Calculated properties

crystal, space group, functional, result
Hf2PdAg3, P4mm, optPBE-vdW, electronic DOS in a window of about ±0.4 eV centered on the Fermi energy 0.449 states/eV per atom
NiRh4, "I4/m, no. 87", DFT-r2SCAN, unit-cell parameter a 5.926 Å; lattice constant c 3.741 Å